DFT results

Calculations on Cd2OTe in I-42d, #122 with HSE06 yield a volume of 23.8 A^3/atom.
With DD-RSH-CAM, we obtain for aluminum chloride in R-3, #148 (at 3 GPa) a calculated direct band gap of 8.735 eV.
Calculations on ordered Zr0.5Ti0.5PtSi in P-4m2, #115 (-1.6% biaxial strain in the (100) plane) with MS1 yield a volume of 17.5 A^3/atom.
With MS1, we obtain for Rb3AuBr2 in I4/mmm, #139 a ΔHf of -1.35 eV per atom.
With r2SCAN-L, we obtain for AgCuGa2O4 in P-6m2, #187 (at 4.5 GPa) a volume of 11.3 A^3/atom.
With PET-OMat-S (machine-learned potential), we obtain for Sr2CaIn3Bi6 in C2/m, #12 (remark: without LO-TO splitting) a top zone-centre optical mode of 148 1/cm.
Calculations on ZrPt2S2Se4 in P3m1, #156 (+1.5% shear strain between [11-20] and [1-100]) with rVV10 yield a minimum optical phonon frequency ω_min at the Γ point (imaginary modes negative) of 25.55 1/cm.
With PBEsol, we obtain for Cr2MoCo in Fm-3m (remark: doubtful) a compression modulus of 253 GPa.
Calculations on full-Heusler MnCo2Ge (+1.6% uniaxial strain along [111]) with MACE-MPA-0 (machine-learned potential) yield an energy relative to the unstrained structure of 2.871 meV per atom and a uniaxial tensile stress (negative in compression) of 4.742 GPa.
Calculations on RbMg4Sb3 in R-3m, #166 with PET-MAD-S 1.6+D3(BJ) (machine-learned potential) yield a ΔHf of -0.61 eV per atom.
With TASK, we obtain for ZnInAsSe in R3m, #160 a calculated E_gap of 1.35 eV.
With LDA, we obtain for SnSb2S2Te2 in R3m a minimum optical phonon frequency ω_min at the Γ point (imaginary modes negative) of 36.75 1/cm.
Calculations on Ba3MoO6 in C2/m, #12 (+0.75% biaxial strain in the (001) plane) with HISS+SOC yield a calculated direct band gap of 4.433 eV, an energy relative to the unstrained structure of 0.667 meV per atom and a half-trace of the in-plane stress tensor (compression negative) of 0.859 GPa.
Calculations on LuInOSe2 in P4/nmm, #129 (on the lattice of LaInOSe2) with HSE06 yield a calculated E_gap of 1.46 eV.
With HSE06, we obtain for SrGaAlS4 in P4/nbm, #125 a calculated E_gap of 4.39 eV.
Calculations on SrMgSn3 in I-4m2, #119 with SevenNet-0 (machine-learned potential) yield a polycrystalline shear modulus in the Voigt-Reuss-Hill approximation of 4.20 GPa, a Young's modulus E in the Hill approximation of 12.02 GPa, an elastic stiffness c11 of 40.77 GPa, an elastic stiffness c12 of 24.10 GPa, an elastic stiffness c13 of 27.35 GPa and an elastic stiffness c33 of 28.92 GPa.
With PET-MAD-S 1.6 (machine-learned potential), we obtain for CdZnIn4O8 in R3m a minimum optical phonon frequency ω_min at the Γ point (imaginary modes negative) of 78.85 1/cm, a κl,avg (300 K) of 7.045 W/mK, a κph(300 K) perpendicular to the c axis of 7.186 W/mK, a κph ∥ c at room temperature of 6.763 W/mK and a direction-averaged lattice contribution to the thermal conductivity at room temperature with every element isotopically pure of 7.086 W/mK.
Calculations on VMn2 in I4/mmm with vdW-DF-cx yield a DOS near EF (about ±0.2 eV) of 1.142 states/eV per atom and an average vF of 3.141 10⁵ m/s.
With PBEsol, we obtain for Sn4PbSi3 in R3m, #160 an elastic stiffness c33 of 98.03 GPa, an elastic stiffness c44 of 22.63 GPa, an isotropic Poisson ratio (VRH) of 0.286, a polycrystalline longitudinal elastic wave velocity vl of 3.877 km s⁻¹, a transverse acoustic velocity vT in polycrystalline form of 2.122 km s⁻¹ and a Debye temperature derived from elastic moduli of 227.9 K.
Calculations on Rb2In2PbSn in P4mm, #99 (+3.6% shear strain between [001] and [110]) with HSE06 (remark: without LO-TO splitting) yield a top zone-centre optical mode of 139 1/cm.
With r2SCAN, we obtain for Tl2H2I3Br in Fmm2, #42 (-0.5% biaxial strain in the (001) plane) a volume of 32.5 A^3/atom.
Calculations on Ba2As in I4/mmm, #139 (-1.5% biaxial strain in the (100) plane) with r2SCAN (remark: without LO-TO splitting) yield a top zone-centre optical mode of 147 1/cm.
With r2SCAN, we obtain for Cd2HgBeS4 in R3m, #160 a volume of 22.8 A^3/atom.
With PBEsol, we obtain for HfPtO4 in I41md a volume of 11.7 A^3/atom.
With HSE06, we obtain for Cs2HfCl4Br2 in C2/m, #12 (remark: without LO-TO splitting) a top zone-centre optical mode of 307 1/cm.
With PET-OMAD-S (machine-learned potential), we obtain for MgBe3S2Te2 in Amm2 a compression modulus of 59 GPa.
With PBEsol, we obtain for RuPtGaGe in F-43m, #216 a volume of 14.2 A^3/atom.
Calculations on W5Ag in Cmmm, #65 (-2% biaxial strain in the (001) plane) with MACE-MPA-0 (machine-learned potential) yield a volume of 16.0 A^3/atom.
Calculations on TlCdInI2Br4 in C2, #5 with r2SCAN+D3(BJ)-ATM yield a calculated E_gap of 2.37 eV.
Calculations on Sr4Sb2O in I4mm (+1.2% biaxial strain in the (001) plane) with PBEsol yield a volume of 30.1 A^3/atom.
With HSE06, we obtain for La2PtCu in Amm2 a minimum optical phonon frequency ω_min at the Γ point (imaginary modes negative) of 69.69 1/cm.
Calculations on In2SnBi2 in C2/m, #12 (+0.5% biaxial strain in the (100) plane) with PBEsol (remark: without LO-TO splitting) yield a top zone-centre optical mode of 110 1/cm.